DFT results

transition-state theory on PBEsol run on individual V atom on the (100) surface of Mo (remark: the same calculation in r2SCAN+rVV10 missed its lab check on barriers) finished: surface-diffusion hop rate per path, lowest-barrier direction, 25 °C = 0.0032 s⁻¹, surface-diffusion hop rate per path, lowest-barrier direction, 100 °C = 3.5 s⁻¹, surface-diffusion hop rate per path, lowest-barrier direction, 250 °C = 11000 s⁻¹, surface-diffusion hop rate per path, lowest-barrier direction, 400 °C = 900000 s⁻¹
transition-state theory on r2SCAN+rVV10 with RPBE's prefactor run on single Ni adatom on Ni(111) with 3% in-plane biaxial compression (remark: not checked against measurements; only a scale, as the barrier is under 3 kT) finished: surface-diffusion hop rate per path, lowest-barrier direction, 250 °C = 2.6e+11 s⁻¹, surface-diffusion hop rate per path, lowest-barrier direction, 400 °C = 4.2e+11 s⁻¹
transition-state theory on PBEsol with r2SCAN+rVV10's prefactor run on a single Pb adatom on bare α-Al2O3(0001) (remark: the same calculation in r2SCAN+rVV10 missed its lab check on barriers) finished: surface-diffusion hop rate per path, lowest-barrier direction, 25 °C = 1.6e+07 s⁻¹, surface-diffusion hop rate per path, lowest-barrier direction, 100 °C = 1.4e+08 s⁻¹, surface-diffusion hop rate per path, lowest-barrier direction, 250 °C = 1.8e+09 s⁻¹, surface-diffusion hop rate per path, lowest-barrier direction, 400 °C = 7.3e+09 s⁻¹
transition-state theory on PBEsol with r2SCAN+rVV10's prefactor run on lone Au adatom on 3% biaxially compressed Ru(0001) (remark: not checked against measurements) finished: surface-diffusion hop rate per path, lowest-barrier direction, 25 °C = 2e+10 s⁻¹, surface-diffusion hop rate per path, lowest-barrier direction, 100 °C = 4.3e+10 s⁻¹
transition-state theory on RPBE with PBEsol's prefactor run on individual Mn atom on the (110) surface of V (remark: the same calculation in r2SCAN+rVV10 missed its lab check on barriers; the program warned about an electronic state; functionals disagree on its spin; the slab's magnetism may be an artefact) finished: surface-diffusion hop rate per path, lowest-barrier direction, 25 °C = 1e+09 s⁻¹, surface-diffusion hop rate per path, lowest-barrier direction, 100 °C = 4.9e+09 s⁻¹, surface-diffusion hop rate per path, lowest-barrier direction, 250 °C = 2.9e+10 s⁻¹, surface-diffusion hop rate per path, lowest-barrier direction, 400 °C = 7.7e+10 s⁻¹
transition-state theory on RPBE with r2SCAN+rVV10's prefactor run on one Zn atom adsorbed on bare NiSi(010) (Pnma, b < a and b < c) (remark: the same calculation in r2SCAN+rVV10 missed its lab check on barriers; probably depends on the cell's size; the thin slab distorts; the surface is metastable, as it has a lower form) finished: surface-diffusion hop rate per path, lowest-barrier direction, 25 °C = 7.3e+07 s⁻¹, surface-diffusion hop rate per path, lowest-barrier direction, 100 °C = 5.9e+08 s⁻¹, surface-diffusion hop rate per path, lowest-barrier direction, 250 °C = 6.3e+09 s⁻¹, surface-diffusion hop rate per path, lowest-barrier direction, 400 °C = 2.4e+10 s⁻¹
transition-state theory on RPBE with PBEsol's prefactor run on individual Ga atom on the (0001) surface of Ti (remark: the same calculation in r2SCAN+rVV10 missed its lab check on barriers) finished: surface-diffusion hop rate per path, lowest-barrier direction, 25 °C = 3.2e+10 s⁻¹, surface-diffusion hop rate per path, lowest-barrier direction, 100 °C = 8.1e+10 s⁻¹
transition-state theory on HSE06//r2SCAN+rVV10 with r2SCAN+rVV10's prefactor run on a single Ni adatom on bare β-Si3N4(0001) (remark: the same calculation in r2SCAN+rVV10 missed its lab check on barriers; the program warned about an electronic state; functionals disagree on its spin; the surface is metastable, as it has a lower form) finished: surface-diffusion hop rate per path, lowest-barrier direction, 25 °C = 2e-06 s⁻¹, surface-diffusion hop rate per path, lowest-barrier direction, 100 °C = 0.010 s⁻¹, surface-diffusion hop rate per path, lowest-barrier direction, 250 °C = 160 s⁻¹, surface-diffusion hop rate per path, lowest-barrier direction, 400 °C = 36000 s⁻¹
transition-state theory on RPBE with r2SCAN+rVV10's prefactor run on individual C atom on the (0001) surface of Os (remark: the same calculation in r2SCAN+rVV10 missed its lab check on barriers) finished: surface-diffusion hop rate per path, lowest-barrier direction, 25 °C = 0.071 s⁻¹, surface-diffusion hop rate per path, lowest-barrier direction, 100 °C = 51 s⁻¹, surface-diffusion hop rate per path, lowest-barrier direction, 250 °C = 92000 s⁻¹, surface-diffusion hop rate per path, lowest-barrier direction, 400 °C = 5.9e+06 s⁻¹
transition-state theory on RPBE with r2SCAN+rVV10's prefactor run on single W adatom on W(110) with 25% of the surface-layer atoms replaced by Zr (remark: not checked against measurements; the added element's arrangement is assumed) finished: surface-diffusion hop rate per path, lowest-barrier direction, 25 °C = 6.8e-28 s⁻¹, surface-diffusion hop rate per path, lowest-barrier direction, 100 °C = 6.6e-20 s⁻¹, surface-diffusion hop rate per path, lowest-barrier direction, 250 °C = 8.4e-11 s⁻¹, surface-diffusion hop rate per path, lowest-barrier direction, 400 °C = 9.4e-06 s⁻¹
transition-state theory on HSE06//r2SCAN+rVV10 with r2SCAN+rVV10's prefactor run on a single Ir adatom on monolayer WSe2 (remark: the same calculation in r2SCAN+rVV10 missed its lab check on barriers) finished: surface-diffusion hop rate per path, lowest-barrier direction, 25 °C = 0.0020 s⁻¹, surface-diffusion hop rate per path, lowest-barrier direction, 100 °C = 3.0 s⁻¹, surface-diffusion hop rate per path, lowest-barrier direction, 250 °C = 13000 s⁻¹, surface-diffusion hop rate per path, lowest-barrier direction, 400 °C = 1.4e+06 s⁻¹
transition-state theory on PBEsol with r2SCAN+rVV10's prefactor run on lone Ge ad-atom directly on MgO(100), with no layer in between (remark: the same calculation in r2SCAN+rVV10 missed its lab check on barriers; assumes that the spin changes freely along the path) finished: surface-diffusion hop rate per path, lowest-barrier direction, 25 °C = 170 s⁻¹, surface-diffusion hop rate per path, lowest-barrier direction, 100 °C = 16000 s⁻¹, surface-diffusion hop rate per path, lowest-barrier direction, 250 °C = 2.7e+06 s⁻¹, surface-diffusion hop rate per path, lowest-barrier direction, 400 °C = 4.7e+07 s⁻¹
transition-state theory on rev-vdW-DF2 with r2SCAN+rVV10's prefactor run on single chromium adatom supported on monolayer HfS2 in the 1T phase (remark: the same calculation in r2SCAN+rVV10 missed its lab check on barriers; a closer site of lower spin may have been missed) finished: surface-diffusion hop rate per path, lowest-barrier direction, 25 °C = 64 s⁻¹, surface-diffusion hop rate per path, lowest-barrier direction, 100 °C = 9800 s⁻¹, surface-diffusion hop rate per path, lowest-barrier direction, 250 °C = 3e+06 s⁻¹, surface-diffusion hop rate per path, lowest-barrier direction, 400 °C = 7.3e+07 s⁻¹
transition-state theory on RPBE with r2SCAN+rVV10's prefactor run on individual Ge atom on the (110) surface of Ta (remark: the same calculation in r2SCAN+rVV10 missed its lab check on barriers) finished: surface-diffusion hop rate per path, lowest-barrier direction, 25 °C = 1200 s⁻¹, surface-diffusion hop rate per path, lowest-barrier direction, 100 °C = 100000 s⁻¹, surface-diffusion hop rate per path, lowest-barrier direction, 250 °C = 1.5e+07 s⁻¹, surface-diffusion hop rate per path, lowest-barrier direction, 400 °C = 2.5e+08 s⁻¹